Calculated properties

Compound  Symmetry  System  Theory  Remark  Result
zincblende GeSi  -  Ba<sub>Ge</sub>  r²SCAN with HSE06 band edges  further charges may be stable  spectral width of the emission at room temperature (h⁺ capture, initial q = -1) 0.31 eV
CaGeO<sub>3</sub>  I4<sub>1</sub>/a, tetragonal  O<sub>i</sub>  r²SCAN with HSE06 band edges  -  spectral width of the emission at room temperature (h⁺ capture, initial q = -2) 0.66 eV
chalcopyrite CuAlTe<sub>2</sub>  -  Eu<sub>Cu</sub>  r²SCAN+rVV10 with HSE06 band edges  further charges may be stable  spectral width of the emission at room temperature (h⁺ capture, initial q = 0) 0.40 eV
ZnTe  F-43m, cubic  Cr<sub>i</sub>  HSE06  further charges may be stable  PL FWHM (300 K, electron capture, initial charge +2) 0.28 eV
BaSr2O3  Immm  N on O's site, site 4j at 0.5 0 0.18  r²SCAN with HSE06 band edges  -  spectral width of the emission at room temperature (h⁺ capture, initial q = -1) 0.53 eV
ScGeSbO<sub>6</sub>  P4<sub>2</sub>nm, tetragonal  Vac<sub>Sc</sub>  r²SCAN with HSE06 band edges  -  PL FWHM (300 K, electron capture, initial charge -2) 0.68 eV
YAG (Y<sub>3</sub>Al<sub>5</sub>O<sub>12</sub>)  -  N<sub>O</sub>  r²SCAN with HSE06 band edges  -  PL FWHM (300 K, electron capture, initial charge 0) 0.74 eV
CaTa<sub>2</sub>O(P<sub>4</sub>O<sub>13</sub>)(P<sub>2</sub>O<sub>7</sub>)  C2/m, monoclinic  La<sub>Ca</sub>  r²SCAN with HSE06 band edges  further charges may be stable  spectral width of the emission at room temperature (h⁺ capture, initial q = 0) 0.77 eV